First-principles data

| Crystal | System | Functional | Remark | Initial-state Zn 1s binding energy relative to the average for zinc in the defect-free film [eV] | Initial-state chemical shift of the Zn 1s XPS binding energy from the same atom's defect-free value [eV] |
|---|---|---|---|---|---|
| amorphous InGaZnO₄ | Zn atom (neighbours O at 1.90, 1.97 and 2.03 Å; H at 1.65 Å; nearest metal Ga at 2.97 Å; 1.65 Å from the defect) at an O vacancy holding two H (charge +2; as one H on metal and a hydroxyl; the missing O was bonded to 3 In and 1 Zn; nearest metals Zn at 1.7 Å, In at 2.2 Å, In at 2.3 Å, In at 2.5 Å and Zn at 3.0 Å) | r²SCAN | not checked against measurements; a learned potential made the glass; without the cell's charged background, about 0.2 eV higher per unit of positive charge; with the core hole its sign may differ | 0.89 | 0.66 |